Calculated properties

When Ca2ScPaN4 (space group P2/m) is calculated with r2SCAN meta-GGA, the electron effective mass for density of states calculations is 0.67 m_e, the effective conduction band density of states (300 K) is 1.4e+19 per cm³, the ΔE to next CB is 0.95 eV, the hole mass is 1.1 m_e, the hole density-of-states effective mass is 1.2 m_e and the N$_v$ at 300 K is 3.4e+19 per cm³. When monoclinic C$_{13}$H$_8$N$_2$OTe (space group #5) is calculated with r2SCAN+rVV10, the electron effective mass for density of states calculations is 3.2 m_e, the effective conduction band density of states (300 K) is 1.4e+20 per cm³, the ΔE to next CB is 0.61 eV, the hole mass is 5.5 m_e, the hole density-of-states effective mass is 6.2 m_e and the N$_v$ at 300 K is 3.8e+20 per cm³. When Rb2NaCmF6 (space group I4/m) is calculated with r2SCAN meta-GGA, the electron effective mass for density of states calculations is 19 m_e, the effective conduction band density of states (300 K) is 2.1e+21 per cm³, the energy of the next same-spin conduction band above the lowest conduction band is 0.15 eV, the separation between E$_c$↑ and E$_c$↓ is 0.02 eV, the hole density-of-states effective mass is 36 m_e and the N$_v$ at 300 K is 5.5e+21 per cm³. When C21H24O8S2 (space group P1) is calculated with r2SCAN+rVV10, the electron effective mass for density of states calculations is 5.4 m_e, the effective conduction band density of states (300 K) is 3.2e+20 per cm³, the ΔE to next CB is 0.43 eV, the hole mass is 10 m_e, the hole density-of-states effective mass is 7.9 m_e and the N$_v$ at 300 K is 5.6e+20 per cm³. When KNbSe2 (space group P63/mmc) is calculated with r2SCAN meta-GGA, the electron effective mass for density of states calculations is 3.5 m_e, the effective conduction band density of states (300 K) is 1.7e+20 per cm³, the ΔE to next CB is 0.00 eV, the hole mass is 0.63 m_e, the hole density-of-states effective mass is 0.63 m_e and the N$_v$ at 300 K is 1.3e+19 per cm³. When triclinic C$_6$H$_7$ClN$_2$O$_2$ (space group #2) is calculated with r2SCAN+rVV10, the electron effective mass for density of states calculations is 4.0 m_e, the effective conduction band density of states (300 K) is 2e+20 per cm³, the ΔE to next CB is 0.27 eV, the hole mass is 4.1 m_e, the hole density-of-states effective mass is 6.8 m_e and the N$_v$ at 300 K is 4.4e+20 per cm³. When rhombohedral GdO$_2$Sc (space group #166) is calculated with r2SCAN meta-GGA, the electron effective mass for density of states calculations is 6.0 m_e, the effective conduction band density of states (300 K) is 3.7e+20 per cm³, the energy of the next same-spin conduction band above the lowest conduction band is 0.10 eV, the hole mass is 1.3 m_e, the hole density-of-states effective mass is 3.3 m_e and the N$_v$ at 300 K is 1.5e+20 per cm³. When monoclinic C$_{14}$F$_8$S$_4$ (space group #14) is calculated with r2SCAN+rVV10, the electron effective mass for density of states calculations is 5.0 m_e, the effective conduction band density of states (300 K) is 2.8e+20 per cm³, the ΔE to next CB is 0.00 eV, the hole mass is 14 m_e, the hole density-of-states effective mass is 12 m_e and the N$_v$ at 300 K is 1.1e+21 per cm³. We ran r2SCAN meta-GGA on triclinic MoO$_5$Sr$_2$ (space group #1) and found that its electron effective mass for density of states calculations is 6.9 m_e, its effective conduction band density of states (300 K) is 4.5e+20 per cm³, its ΔE to next CB is 0.00 eV, its hole mass is 12 m_e, its hole density-of-states effective mass is 17 m_e and its N$_v$ at 300 K is 1.7e+21 per cm³. We ran r2SCAN meta-GGA on triclinic As$_2$H$_3$O$_8$Rb$_3$ (space group #1) and found that its electron effective mass for density of states calculations is 0.50 m_e, its effective conduction band density of states (300 K) is 8.8e+18 per cm³, its ΔE to next CB is 1.70 eV, its hole mass is 18 m_e, its hole density-of-states effective mass is 12 m_e and its N$_v$ at 300 K is 1.1e+21 per cm³. We ran r2SCAN meta-GGA on GaPO4 (space group R-3) and found that its electron effective mass for density of states calculations is 0.64 m_e, its effective conduction band density of states (300 K) is 1.3e+19 per cm³, its ΔE to next CB is 1.38 eV, its hole mass is 50 m_e, its hole density-of-states effective mass is 17 m_e and its N$_v$ at 300 K is 1.8e+21 per cm³. When orthorhombic PrBO$_3$ (praseodymium orthoborate) (space group #62) is calculated with r2SCAN meta-GGA, the electron effective mass for density of states calculations is 3.7 m_e, the effective conduction band density of states (300 K) is 1.8e+20 per cm³, the ΔE to next CB is 0.00 eV, the hole mass is 1.3 m_e, the hole density-of-states effective mass is 3.5 m_e and the N$_v$ at 300 K is 1.7e+20 per cm³.